1. TaNb3N4 [P3m1]: PET-OMAD-S (machine-learned potential) elastic constant C44 161.4 GPa, Poisson's ratio (Hill average) 0.320, longitudinal speed of sound in a polycrystal 6.827 km/s, transverse speed of sound in a polycrystal 3.515 km/s, elastic Debye temperature 533.2 K
2. Co6ZrSiGe5 [P6mm], at 5 GPa: PBEsol change in volume -2.372 %